First-principles data

compound, system, functional, remark, result
vacuum-separated ZrO₂ (001) slab containing 6 cation planes and constructed from the non-centrosymmetric orthorhombic structure (space group Pca2_1), "polar axis c, each 1 by 2 cell of 53 Å² takes up 2 OH⁻ on the positive face and as many H⁺ on the negative, and has 1 O vacancy plus mid-film doping with 2 Lu for Zr", one-shot HSE06 on r2SCAN+rVV10 orbitals and geometries, not checked against measurements; the doped film is only metastable; includes a rearrangement of a face, ΔE_sol for host + bixbyite Lu₂O₃ → Lu-doped host + monoclinic ZrO₂ -0.109 eV per Lu
"anatase TiO₂ (101) (bulk I41/amd, free-standing slab, 6 cation layers)", "2×1 surface cell, unpassivated surfaces, 2 Lu_Ti and 1 V_O per 39 Å² supercell, dopants in the first (outermost) cation layer", r2SCAN on r2SCAN+rVV10 geometries, not checked against measurements, solution energy (taking up bixbyite Lu2O3 and giving off rutile TiO2) 0.881 eV per Lu; doping-induced change in the vacuum level difference (dopant-side surface minus opposite surface) -1.05 eV